Calculations on the recoil ejection of SiH2 from the surface of Si(100)-(2×1), with one H on each dimer atom, then modified (added HCl: 0.8 per nm²) (kick along the outward normal to the group SiH2 as a whole, which has 2 Si-Si bonds to the surface and whose Si lies 1.78 Å below the highest atom, 1.18 nm² cell at 0 K, one trajectory after a recoil of 6.438 eV) with r2SCAN molecular dynamics yield a rise of the SiH2 (at 8.47 fs) of 0.53 Å, a rise of the SiH2 (at 18.21 fs) of 1.06 Å, a rise of the SiH2 (at 29.14 fs) of 1.52 Å, a rise of the SiH2 (at 47.27 fs) of 2.03 Å, a rise of the SiH2 (at 87.03 fs) of 2.51 Å and a rise of the SiH2 (at 157.49 fs) of 3.01 Å.